Computed values

the reaction of [Ga(H₂O)₆]³⁺ with CH₂N₅⁻ in water to give [Ga(CH₃N₅)(OH)(H₂O)₄]²⁺ and H₂O (ligand, in any protonation state: 5-aminotetrazolate) was studied in r2SCAN-D4/SMD//B3LYP-D4 with 12 explicit outer waters (remark: the same calculation in ωB97M-V/SMD missed its lab check; the method's mean absolute error on like measurements is 1.9 log units), where its log10 of the stability constant at 25 °C equals 4.8.